Simulation summary

PET-MAD-S 1.6 (machine-learned potential) predicts that a nanosheet of GaSe (gallium selenide) (uniaxially strained by +1% along a shortest lattice vector, transverse dimensions unchanged) has a lowest Γ-point phonon frequency excluding acoustic modes (imaginary reported as negative) of 53.92 cm⁻¹. DFT-PBEsol predicts that monoclinic hafnia (space group P21/c, no. 14) (remark: doubtful) has a lowest Γ-point phonon frequency excluding acoustic modes (imaginary reported as negative) of 118.2 cm⁻¹. DFT (LDA) predicts that zinc-blende GaAs (space group F-43m) (+1.5% uniaxial strain along [110]) has a lowest Γ-point phonon frequency excluding acoustic modes (imaginary reported as negative) of 268.2 cm⁻¹. DFT-PBEsol predicts that InGaO3 (space group R3c) (+1.6% biaxial strain in the (0001) plane) has a lowest Γ-point phonon frequency excluding acoustic modes (imaginary reported as negative) of 129.9 cm⁻¹. rigid-ion Morse (force field) predicts that BaSr2O3 (space group P-3m1, no. 164) (-1% uniaxial strain parallel to [0001]) has a lowest Γ-point phonon frequency excluding acoustic modes (imaginary reported as negative) of 90.07 cm⁻¹. SevenNet-0 (machine-learned potential) predicts that HfMoO4 (space group P21/c, no. 14) has a lowest Γ-point phonon frequency excluding acoustic modes (imaginary reported as negative) of 85.13 cm⁻¹. DFT-PBEsol predicts that wurtzite boron nitride ((10-10) plane strained biaxially by +2%) has a lowest Γ-point phonon frequency excluding acoustic modes (imaginary reported as negative) of 463.1 cm⁻¹. MACE-MPA-0 (machine-learned potential) predicts that In2CS (space group P3m1, no. 156) has a lowest Γ-point phonon frequency excluding acoustic modes (imaginary reported as negative) of 50.54 cm⁻¹. DFT-PBEsol gives Li5NCl2 (space group R-3m, no. 166) (-0.75% uniaxial strain parallel to [1-100]) a lowest Γ-point phonon frequency excluding acoustic modes (imaginary reported as negative) of 103.8 cm⁻¹, an ε∞ (isotropic average) of 3.732 and an orientationally averaged refractive index in the long-wavelength limit of 1.932. GFN1-xTB (tight binding) gives B20 cobalt monosilicide ((001) plane strained biaxially by +3.6%) a lowest Γ-point phonon frequency excluding acoustic modes (imaginary reported as negative) of 139.9 cm⁻¹. SevenNet-l3i5 (machine-learned potential) predicts that Ga3P2As (space group P3m1, no. 156) (at the lattice parameters of In3P2As) has a lowest Γ-point phonon frequency excluding acoustic modes (imaginary reported as negative) of 70.17 cm⁻¹. PET-OMAD-S+D3(BJ) (machine-learned potential) predicts that ordered CuIn0.5Al0.5O2 (space group P-3m1, no. 164) (+2% biaxial (10-10) strain at constant perpendicular cell length) has a lowest Γ-point phonon frequency excluding acoustic modes (imaginary reported as negative) of 52.26 cm⁻¹. SevenNet-l3i5 (machine-learned potential) predicts that tetragonal silver indium sulfide ((110) plane strained biaxially by -1%) has a lowest Γ-point phonon frequency excluding acoustic modes (imaginary reported as negative) of 36.83 cm⁻¹. WC gives CaCd2As2 (space group P-3m1) (+3% biaxial strain in the (0001) plane, other dimensions held) a lowest Γ-point phonon frequency excluding acoustic modes (imaginary reported as negative) of 62.52 cm⁻¹. rigid-ion Morse (force field) predicts that cuprite (copper(I) oxide) ((001) plane strained biaxially by +4.5%) has a lowest Γ-point phonon frequency excluding acoustic modes (imaginary reported as negative) of -81.56 cm⁻¹. DFT (LDA) predicts that tellurium-I has a lowest Γ-point phonon frequency excluding acoustic modes (imaginary reported as negative) of 81.19 cm⁻¹.